With mBEEF, we obtain for monoclinic La₂Pd₂AlGa₃Ge₂ (C2, no. 5) (remark: doubtful: it includes the strain energy of another functional's geometry) an E_mix (ref. LaPdGa₂Ge and LaPdAl₂Ge, both Imm2) of 12.62 meV/atom.